When Cd$_2$SnGeAs$_4$ (#82) is calculated with LDA, the mixing energy relative to CdSnAs$_2$ and CdGeAs$_2$ in the I$\bar{4}$2d structure is 3.070 meV atom⁻¹ and the maximum zone-centre vibrational frequency of the computational cell is 254.0 cm-1.